{"compound": "AlN", "system": "arsenic incorporated on the nitrogen sublattice (AsN), spin-polarized, total moment 2 μB at charge state +2 and 1 μB at charge state +1", "method": "DD-r²SCAN", "remark": "the spin is unsure; such values missed their lab check", "relaxation energy (charge +2, from the geometry of charge +1) [eV]": 0.67, "Huang Rhys factor (charge +2, from the geometry of charge +1)": 13, "effective phonon energy (charge +2, along the +2/+1 configuration coordinate) [meV]": 41, "relaxation energy (charge +1, from the geometry of charge +2) [eV]": 0.75, "Huang Rhys factor (charge +1, from the geometry of charge +2)": 14, "effective phonon energy (charge +1, along the +2/+1 configuration coordinate) [meV]": 44}
{"compound": "cubic diamond (C)", "system": "substitutional tungsten dopant (WC), spin-polarized, total moment 2 μB at charge state 0 and 1 μB at charge state -1", "method": "r2SCAN meta-GGA", "remark": "such values missed their lab check", "relaxation energy (charge 0, from the geometry of charge -1) [eV]": 0.03, "Huang Rhys factor (charge 0, from the geometry of charge -1)": 0.34, "effective phonon energy (charge 0, along the 0/-1 configuration coordinate) [meV]": 84, "relaxation energy (charge -1, from the geometry of charge 0) [eV]": 0.03, "Huang Rhys factor (charge -1, from the geometry of charge 0)": 0.34, "effective phonon energy (charge -1, along the 0/-1 configuration coordinate) [meV]": 84}
{"compound": "Si", "system": "silicon-antimony pair (Si_{i}–Sb_{Si}), total magnetization (μB): 0 for q = +3, 1 for q = +2, metastable minimum for q = +2", "method": "HSE06 hybrid DFT", "remark": "the pair isn't bound at some charges; such values missed their lab check", "relaxation energy (charge +3, from the geometry of charge +2) [eV]": 0.32, "Huang Rhys factor (charge +3, from the geometry of charge +2)": 17, "effective phonon energy (charge +3, along the +3/+2 configuration coordinate) [meV]": 20, "relaxation energy (charge +2, from the geometry of charge +3) [eV]": 0.20, "Huang Rhys factor (charge +2, from the geometry of charge +3)": 10, "effective phonon energy (charge +2, along the +3/+2 configuration coordinate) [meV]": 20}
{"compound": "zinc-blende BP", "system": "rhodium incorporated on the boron sublattice (RhB)", "method": "HSE06 hybrid DFT", "remark": "not converged with the cell's size; unreliable, as a larger cell changes the relaxation energy greatly", "relaxation energy (electron capture at charge +1) [eV]": 0.35, "mean phonon energy (electron capture at charge +1) [meV]": 42}
{"compound": "monoclinic Ga2O3", "system": "phosphorus incorporated on the oxygen sublattice (PO), 4-coordinate O site, mean O–Ga bond length 2.01 Å, spin-only moments 0 μB (charge +5) and 1 μB (charge +4)", "method": "HSE06 hybrid DFT", "remark": "it has rearranged away from the named sites; the same atoms are lower as another defect; one charge is never the lowest (negative U); an unsure charge correction; from an extrapolated curve; such values missed their lab check", "relaxation energy (charge +4, from the geometry of charge +5) [eV]": 1.81, "Huang Rhys factor (charge +4, from the geometry of charge +5)": 48}
{"compound": "4H-SiC", "system": "vacancy-magnesium pair (VSi–MgSi), both on k sites of Si, spin moment 0 μB in charge state 0 and 1 μB in charge state -1, metastable in charge state 0", "method": "HISS", "remark": "the same atoms are lower as another defect; may be a broken-symmetry spin state; such values missed their lab check", "relaxation energy (charge 0, from the geometry of charge -1) [eV]": 0.43, "Huang Rhys factor (charge 0, from the geometry of charge -1)": 7.0, "effective phonon energy (charge 0, along the 0/-1 configuration coordinate) [meV]": 55, "relaxation energy (charge -1, from the geometry of charge 0) [eV]": 0.51, "Huang Rhys factor (charge -1, from the geometry of charge 0)": 7.6, "effective phonon energy (charge -1, along the 0/-1 configuration coordinate) [meV]": 61}
{"compound": "alpha-quartz SiO2", "system": "oxygen-zirconium pair (O_{i}–Zr_{Si}), spin-polarized, total moment 2 μB at charge state +2 and 1 μB at charge state +1", "method": "r2SCAN meta-GGA", "remark": "it has rearranged away from the named sites; such values missed their lab check", "relaxation energy (charge +1, from the geometry of charge +2) [eV]": 1.76}
{"compound": "monoclinic HfO2", "space_group": "#14", "system": "copper-scandium pair (Cu_{i}–Sc_{Hf}), total magnetization (μB): 0 for q = 0, 1 for q = -1, metastable minimum for q = 0", "method": "HSE06 hybrid DFT", "remark": "one charge is never the lowest (negative U); from an extrapolated curve; such values missed their lab check", "relaxation energy (charge -1, from the geometry of charge 0) [eV]": 1.01, "Huang Rhys factor (charge -1, from the geometry of charge 0)": 29}
{"compound": "zinc-blende ZnS", "space_group": "#216", "system": "sulfur-on-zinc antisite defect (SZn), spin-polarized, total moment 0 μB at charge state 0 and 1 μB at charge state -1", "method": "HISS", "remark": "a lower electronic state was found; such values missed their lab check", "relaxation energy (charge 0, from the geometry of charge -1) [eV]": 1.15, "Huang Rhys factor (charge 0, from the geometry of charge -1)": 53, "effective phonon energy (charge 0, along the 0/-1 configuration coordinate) [meV]": 21, "relaxation energy (charge -1, from the geometry of charge 0) [eV]": 1.51, "Huang Rhys factor (charge -1, from the geometry of charge 0)": 88, "effective phonon energy (charge -1, along the 0/-1 configuration coordinate) [meV]": 17}
{"compound": "GaP", "system": "interstitial hydrogen (H_{i}), total magnetization (μB): 1 for q = 0, 0 for q = -1, metastable minimum for q = 0", "method": "HSE06 hybrid DFT", "remark": "one charge is never the lowest (negative U); such values missed their lab check", "relaxation energy (charge 0, from the geometry of charge -1) [eV]": 0.52, "Huang Rhys factor (charge 0, from the geometry of charge -1)": 30, "effective phonon energy (charge 0, along the 0/-1 configuration coordinate) [meV]": 17, "relaxation energy (charge -1, from the geometry of charge 0) [eV]": 0.42, "Huang Rhys factor (charge -1, from the geometry of charge 0)": 20, "effective phonon energy (charge -1, along the 0/-1 configuration coordinate) [meV]": 20}
{"compound": "AlAs", "system": "oxygen incorporated on the arsenic sublattice (OAs), spin-polarized, total moment 1 μB at charge state 0 and 0 μB at charge state -1", "method": "HSE06 hybrid DFT", "remark": "such values missed their lab check", "relaxation energy (charge 0, from the geometry of charge -1) [eV]": 0.89, "relaxation energy (charge -1, from the geometry of charge 0) [eV]": 0.66}
{"compound": "hexagonal La2O3", "space_group": "#164", "system": "germanium incorporated on the lanthanum sublattice (GeLa), total magnetization (μB): 1 for q = 0, 0 for q = -1, metastable minimum for q = 0", "method": "HSE06 hybrid DFT", "remark": "one charge is never the lowest (negative U); such values missed their lab check", "relaxation energy (charge 0, from the geometry of charge -1) [eV]": 1.24, "Huang Rhys factor (charge 0, from the geometry of charge -1)": 35, "effective phonon energy (charge 0, along the 0/-1 configuration coordinate) [meV]": 31, "relaxation energy (charge -1, from the geometry of charge 0) [eV]": 1.33, "Huang Rhys factor (charge -1, from the geometry of charge 0)": 38, "effective phonon energy (charge -1, along the 0/-1 configuration coordinate) [meV]": 31}
{"compound": "GaAs", "system": "copper incorporated on the gallium sublattice (CuGa), spin-polarized, total moment 1 μB at charge state -1 and 0 μB at charge state -2", "method": "r2SCAN meta-GGA", "remark": "such values missed their lab check", "relaxation energy (charge -1, from the geometry of charge -2) [eV]": 0.07, "Huang Rhys factor (charge -1, from the geometry of charge -2)": 4.3, "effective phonon energy (charge -1, along the -1/-2 configuration coordinate) [meV]": 14, "relaxation energy (charge -2, from the geometry of charge -1) [eV]": 0.07, "Huang Rhys factor (charge -2, from the geometry of charge -1)": 4.4, "effective phonon energy (charge -2, along the -1/-2 configuration coordinate) [meV]": 15}
{"compound": "CuAu-I ordered In0.5Ga0.5As", "system": "gold incorporated on the gallium sublattice (AuGa), spin-polarized, total moment 0 μB at charge state 0 and 1 μB at charge state -1", "method": "HISS", "remark": "the spin is unsure; such values missed their lab check", "relaxation energy (charge 0, from the geometry of charge -1) [eV]": 0.09, "Huang Rhys factor (charge 0, from the geometry of charge -1)": 6.8, "effective phonon energy (charge 0, along the 0/-1 configuration coordinate) [meV]": 12, "relaxation energy (charge -1, from the geometry of charge 0) [eV]": 0.10, "Huang Rhys factor (charge -1, from the geometry of charge 0)": 7.1, "effective phonon energy (charge -1, along the 0/-1 configuration coordinate) [meV]": 12}
{"compound": "tetragonal GeO2", "system": "vanadium incorporated on the germanium sublattice, spin-polarized, total moment 0 μB at charge state +1 and 1 μB at charge state 0", "method": "DD-r²SCAN", "remark": "such values missed their lab check", "relaxation energy (charge +1, from the geometry of charge 0) [eV]": 0.90, "Huang Rhys factor (charge +1, from the geometry of charge 0)": 19, "effective phonon energy (charge +1, along the +1/0 configuration coordinate) [meV]": 37, "relaxation energy (charge 0, from the geometry of charge +1) [eV]": 1.17, "Huang Rhys factor (charge 0, from the geometry of charge +1)": 24, "effective phonon energy (charge 0, along the +1/0 configuration coordinate) [meV]": 41}
{"compound": "MgO", "system": "oxygen self-interstitial (O_{i}), spin-polarized, total moment 0 μB at charge state 0 and 1 μB at charge state -1", "method": "HSE06 hybrid DFT", "remark": "one charge is never the lowest (negative U); from an extrapolated curve; such values missed their lab check", "relaxation energy (charge -1, from the geometry of charge 0) [eV]": 3.54, "Huang Rhys factor (charge -1, from the geometry of charge 0)": 47}
{"compound": "β-Si3N4", "system": "germanium-germanium pair (GeSi–GeSi), total magnetization (μB): 1 for q = -1, 0 for q = -2, metastable minimum for q = -2", "method": "DD-r²SCAN", "remark": "one charge is never the lowest (negative U); such values missed their lab check", "relaxation energy (charge -1, from the geometry of charge -2) [eV]": 1.63, "Huang Rhys factor (charge -1, from the geometry of charge -2)": 38, "effective phonon energy (charge -1, along the -1/-2 configuration coordinate) [meV]": 39, "relaxation energy (charge -2, from the geometry of charge -1) [eV]": 1.38, "Huang Rhys factor (charge -2, from the geometry of charge -1)": 29, "effective phonon energy (charge -2, along the -1/-2 configuration coordinate) [meV]": 43}
{"compound": "zinc-blende CdTe", "space_group": "F-43m", "system": "Os on Cd's site, net spin 0 μB at charge +2 and 1 μB at charge +1", "method": "r2SCAN meta-GGA", "remark": "such values missed their lab check", "relaxation energy (charge +2, from the geometry of charge +1) [eV]": 0.22, "Huang Rhys factor (charge +2, from the geometry of charge +1)": 25, "effective phonon energy (charge +2, along the +2/+1 configuration coordinate) [meV]": 8, "relaxation energy (charge +1, from the geometry of charge +2) [eV]": 0.22, "Huang Rhys factor (charge +1, from the geometry of charge +2)": 24, "effective phonon energy (charge +1, along the +2/+1 configuration coordinate) [meV]": 8}
{"compound": "α-Al2O3", "space_group": "#167", "system": "tungsten incorporated on the aluminum sublattice (WAl), spin-polarized, total moment 0 μB at charge state -3 and 1 μB at charge state -4", "method": "DD-r²SCAN", "remark": "one charge is never the lowest (negative U); a lower electronic state was found; an unsure charge correction; a lower state was found; from an extrapolated curve; such values missed their lab check", "relaxation energy (charge -4, from the geometry of charge -3) [eV]": 2.83}
{"compound": "ZnO", "system": "vanadium incorporated on the zinc sublattice, spin-polarized, total moment 0 μB at charge state +3 and 1 μB at charge state +2", "method": "HISS", "remark": "such values missed their lab check", "relaxation energy (charge +3, from the geometry of charge +2) [eV]": 1.22, "Huang Rhys factor (charge +3, from the geometry of charge +2)": 28, "effective phonon energy (charge +3, along the +3/+2 configuration coordinate) [meV]": 40, "relaxation energy (charge +2, from the geometry of charge +3) [eV]": 1.31, "Huang Rhys factor (charge +2, from the geometry of charge +3)": 31, "effective phonon energy (charge +2, along the +3/+2 configuration coordinate) [meV]": 40}
{"compound": "cubic Y2O3", "space_group": "#206", "system": "cobalt incorporated on the yttrium sublattice (CoY), 6-coordinate Y site, mean Y–O bond length 2.28 Å, spin-only moments 4 μB (charge 0) and 3 μB (charge -1)", "method": "HSE06 hybrid DFT", "remark": "such values missed their lab check", "relaxation energy (charge 0, from the geometry of charge -1) [eV]": 1.13, "Huang Rhys factor (charge 0, from the geometry of charge -1)": 22, "effective phonon energy (charge 0, along the 0/-1 configuration coordinate) [meV]": 48, "relaxation energy (charge -1, from the geometry of charge 0) [eV]": 1.21, "Huang Rhys factor (charge -1, from the geometry of charge 0)": 25, "effective phonon energy (charge -1, along the 0/-1 configuration coordinate) [meV]": 43}
{"compound": "wurtzite BeO", "space_group": "#186", "system": "boron incorporated on the beryllium sublattice (BBe), total magnetization (μB): 0 for q = -3, 1 for q = -4, metastable minimum for q = -4", "method": "HSE06 hybrid DFT", "remark": "the same atoms are lower as another defect; an unsure charge correction; such values missed their lab check", "relaxation energy (charge -3, from the geometry of charge -4) [eV]": 2.22, "relaxation energy (charge -4, from the geometry of charge -3) [eV]": 1.90}
{"compound": "rutile SnO2", "system": "carbon incorporated on the oxygen sublattice (CO), spin-polarized, total moment 0 μB at charge state +6 and 1 μB at charge state +5", "method": "HSE06 hybrid DFT", "remark": "it has rearranged away from the named sites; the same atoms are lower as another defect; one charge is never the lowest (negative U); an unsure charge correction; from an extrapolated curve; such values missed their lab check", "relaxation energy (charge +5, from the geometry of charge +6) [eV]": 0.62, "Huang Rhys factor (charge +5, from the geometry of charge +6)": 23}
{"compound": "ZnSe", "system": "vacant selenium site (VSe), spin-polarized, total moment 1 μB at charge state +1 and 0 μB at charge state 0", "method": "r2SCAN meta-GGA", "remark": "one charge is never the lowest (negative U); from an extrapolated curve; such values missed their lab check", "relaxation energy (charge +1, from the geometry of charge 0) [eV]": 1.19}